Calculated properties

formula, symmetry, theory, remark, N2 dissociation TS energy (r2SCAN) [eV]
Sr5In(100) surface, P2_1/c, r2SCAN, "on (100), next to In and Sr", -0.19